Computed values

## ordered Hf0.5Zr2.5In2 [P4/mmm], (1 1 0)-oriented surface, 8.8 Å film
r2SCAN+SOC results
density of states within about 0.2 eV of the Fermi level: 1.056 states/eV per atom

## Ag1 Rh1 S4 Sn1 [Imma], neutral S antisite on the Rh site, 28-atom cell
AK13 results
calculated widest gap near the Fermi level: 0.470 eV
calculated gap between filled and empty levels: 0.000 eV

## Ga1 Si2 Y2 [P4/mbm], neutral Si antisite on the Ga site, 30-atom cell
mBEEF results
density of states within about 0.4 eV of the Fermi level: 0.357 states/eV per atom

## Ca3 N1 Zn1 [Pm-3m], S-on-N substitution, 1 in 8
mTASK results
density of states within about 0.4 eV of the Fermi level: 0.493 states/eV per atom

## Cr1 P1 Pd5 [P4/mmm], C-on-P substitution, 1 in 4
DFT (LDA) results
density of states within about 0.4 eV of the Fermi level: 0.701 states/eV per atom
spin polarisation near the Fermi level: 71.91 %
net spin moment of the cell: 12.48 μB
largest spin moment on one atom: 2.939 μB

## Al2 As5 B4 Sb1 [Cm]
DFT (r2SCAN) results
volume: 17.3 Å³/atom

## Mo1 S8 W2 Zr1 [Cm], neutral missing S atom (site 4 of 4), 24-atom cell
rVV10 results
remark: doubtful: it relaxed to a cell whose proportions differ from the given one's by over 8%
density of states within about 0.4 eV of the Fermi level: 0.320 states/eV per atom

## Ag2 Ge1 Mg1 Se4 [I-4]
DFT (r2SCAN) results
volume: 25.8 Å³/atom